r2SCAN with HSE06 band edges run on delta-SrSiO3, interstitial H (H_i), defect formation energy minimized over growth conditions finished: formation energy with the Fermi level at midgap = 1.15 eV
r2SCAN with HSE06 band edges run on paralstonite BaCaC2O6, interstitial H (H_i) finished: transition level (+/−) above E_v = 3.43 eV, transition level (+/−) below E_c = 2.67 eV